In3GaSe2S2 (Cm) by HISS => computed largest E_g near the Fermi energy 2.405 eV, computed E_gap (HOMO-LUMO) 2.405 eV
Pt2Pd3Cu (P4/mmm) by DFT (PBEsol) => cell volume per atom 14.2 Å³ per atom
CoGe2 (C2/m), (100)-oriented surface, 10.8 Å thick by DFT-LDA (remark: doubtful: it includes the strain energy of another functional's geometry) => surface energy 1.36 J/m^2
Fe (R-3m) by r²SCAN+SOC => D(E) averaged from about 0.2 eV below to about 0.2 eV above E_F 1.257 states/eV per atom
CdHg2Zn3Te6 (Cm), neutral Zn vacancy defect (v_Zn) (site 1 of 3), 36-site supercell, all Δμ = 0 relative to the elemental phases by N12 (remark: doubtful: it includes the strain energy of another functional's geometry) => E_f 2.17 eV
Ga6SbAs5 (P31m) by PET-MAD-S 1.6 (machine-learned potential) => bulk elastic modulus 61 GPa
Ga4AlP3Sb2 (Cm) by r2SCAN meta-GGA (remark: doubtful) => harmonic mean of the directional hole effective masses 0.187 m0
RuCoCu2Al6 (P3m1) by HSE12s => D(E) averaged from about 0.4 eV below to about 0.4 eV above E_F 0.314 states/eV per atom
SrPd4Si2 (P42/mnm) by DFT (PBEsol) (remark: without LO-TO splitting) => top zone-centre optical mode 319 cm⁻¹
TiPdSi (Pnma), Zn replacing Pd (Zn_Pd), 12.5% Zn substitution by HSE06 hybrid DFT => computed E_gap (HOMO-LUMO) 0.000 eV
Mg3Se2Te (Cm) by DFT (PBEsol) => cell volume per atom 28.4 Å³ per atom
MgScPd6 (P4/mmm), neutral Pd on the Mg site (Pd_Mg), cell size N_atoms = 32 by r²SCAN+rVV10 => D(E) averaged from about 0.4 eV below to about 0.4 eV above E_F 0.798 states/eV per atom
In4P3Sb (R3m) by DFT (PBEsol) => bulk elastic modulus 58 GPa
GaAl4P4As (Imm2) by DFT (PBEsol) => harmonic mean of the directional hole effective masses 0.376 m0, Hill shear modulus 45.53 GPa, isotropic Young's modulus in the Voigt–Reuss–Hill (VRH) scheme 115.6 GPa, Poisson's ratio (Voigt–Reuss–Hill average) 0.269, Vickers hardness predicted by an empirical model 6.876 GPa
Ti2RuSi2, film with its surfaces parallel to the (100) planes, ~9 Å thick, indexed on the ordered crystal's axes by HSE06 hybrid DFT => work function φ 4.39 eV
Y2RuAgC (P4/mmm), N replacing C (N_C), 1 out of 6 by r²SCAN+SOC => D(E) averaged from about 0.4 eV below to about 0.4 eV above E_F 0.410 states/eV per atom
SrMg3La2 (P4/mmm) by r2SCAN meta-GGA => E_f -0.10 eV per atom
VPt4 (C2/m), Hf substituting for V, 1 in 6 by PET-OMat-S (machine-learned potential) => substitution energy -1.77 eV
Ba3YSb3 (C2/c), Ti substituting for Y, 1 in 4 by HSE06 hybrid DFT => computed largest E_g near the Fermi energy 0.639 eV, computed E_gap (HOMO-LUMO) 0.639 eV, net spin magnetisation per cell 1 μB, maximum atom-resolved spin moment 1.072 μB
HgZnC4N4Se4 (P1) by HSE06+SOC => computed largest E_g near the Fermi energy 3.550 eV, computed E_gap (HOMO-LUMO) 3.550 eV
Sc2Cu2Sn (Cmmm), (110)-oriented surface, 11.8 Å thick by HISS => D(E) averaged from about 0.2 eV below to about 0.2 eV above E_F 0.522 states/eV per atom
NdSc3O8 (Cm) by HSE06 hybrid DFT (remark: doubtful: it includes the strain energy of another functional's geometry) => ΔE_mix vs. C2/m ScO2 and C2/m NdO2 59.60 meV atom⁻¹
PtAuAg2 (Pmm2) by MACE-MPA-0 (machine-learned potential) => bulk elastic modulus 125 GPa
Ag2SiTe3 (Cc), Se replacing Te (Se_Te) (site 1 of 3), 1 out of 18 by HSE06 hybrid DFT => computed largest E_g near the Fermi energy 1.012 eV, computed E_gap (HOMO-LUMO) 1.012 eV